| Compound | Symmetry | Method | Result |
|---|---|---|---|
| La2Pd4ZnGe3 | P-4m2 | DFT (r2SCAN) | shortest Pd–Ge bond length 2.49 angstrom; shortest Pd–Zn bond length 2.53 angstrom; shortest La–Ge bond length 3.33 angstrom |
| Cs2RbAlSb2 | Ibam | r2SCAN+rVV10 | shear modulus of elasticity 7.7 GPa; Young's modulus E 19.5 GPa; Poisson's ratio ν 0.27; density 4.11 g/cm3; bulk modulus of elasticity 13.5 GPa; A^U 1.1 |